[rev-vdW-DF2] Hf₂IClBr₄ in Pm: density of states within about 0.2 eV of the Fermi level = 0.429 states/eV per atom
[HSE12s] MnPtNi₄ in Cmmm, +1.5% uniaxial strain along [100], other dimensions held: density of states within about 0.2 eV of the Fermi level = 0.238 states/eV per atom, spin polarisation near the Fermi level = -26.60 %, largest spin moment on one atom = 4.479 μB, energy relative to the unstrained cell = 1.699 meV/atom, uniaxial stress, positive in tension = 2.652 GPa
[v2-sregTM] Sr₂InO₄ in I4/mmm: density of states within about 0.2 eV of the Fermi level = 1.008 states/eV per atom
[OFR2] Mg3Zr2 in R-3m, +1% biaxial strain in the (0001) plane: density of states within about 0.2 eV of the Fermi level = 0.700 states/eV per atom, energy relative to the unstrained cell = 1.452 meV/atom, mean in-plane stress, positive in tension = 1.222 GPa